DFT results

[DFT (r2SCAN)] amorphous SiO2/largely crystalline HfO2 with an oxide layer of 75% Sr and 25% V (remark: a learned potential made the glass): threshold voltage shift = -0.966 V, Δt (thickness added to the stack) = 2.756 Å, energy per cation relative to the crystalline oxide = -1.080 eV
[DFT (r2SCAN)] SiO2(amorphous)/HfO2(largely crystalline) with a layer of 75% P–25% Pa mixed oxide (remark: a learned potential made the glass): threshold voltage shift = -0.594 V, Δt (thickness added to the stack) = 3.805 Å, energy per cation relative to the crystalline oxide = -0.605 eV
[DFT (r2SCAN)] SiO2(amorphous)/HfO2(largely crystalline) with a layer of 75% Li–25% Dy mixed oxide (remark: a learned potential made the glass): threshold voltage shift = -0.707 V, Δt (thickness added to the stack) = 1.309 Å, energy per cation relative to the crystalline oxide = -0.531 eV
[DFT (r2SCAN)] amorphous SiO2/largely crystalline HfO2 with an oxide layer of 50% Ca and 50% Nb, at 3.6×10¹⁴ cations/cm² (remark: a learned potential made the glass; this method failed its lab check): threshold voltage shift = -0.224 V, Δt (thickness added to the stack) = 1.373 Å, energy per cation relative to the crystalline oxide = -0.488 eV
[DFT (r2SCAN)] amorphous SiO2/largely crystalline HfO2 with an oxide layer of 75% La and 25% Zr (remark: a learned potential made the glass): threshold voltage shift = -0.582 V, Δt (thickness added to the stack) = 2.854 Å, energy per cation relative to the crystalline oxide = -0.374 eV
[DFT (r2SCAN)] SiO2(amorphous)/HfO2(largely crystalline) with a layer of 75% Pm–25% Pb mixed oxide (remark: a learned potential made the glass): threshold voltage shift = -0.621 V, Δt (thickness added to the stack) = 2.725 Å, energy per cation relative to the crystalline oxide = -0.314 eV
[DFT (r2SCAN)] SiO2(amorphous)/HfO2(largely crystalline) with a layer of 50% Ce–50% Ti mixed oxide (remark: a learned potential made the glass): threshold voltage shift = -0.348 V, Δt (thickness added to the stack) = 2.732 Å, energy per cation relative to the crystalline oxide = 0.350 eV
[DFT (r2SCAN)] SiO2(amorphous)/HfO2(largely crystalline) with a layer of 50% B–50% P mixed oxide (remark: a learned potential made the glass): threshold voltage shift = -0.343 V, Δt (thickness added to the stack) = 3.064 Å, energy per cation relative to the crystalline oxide = -0.333 eV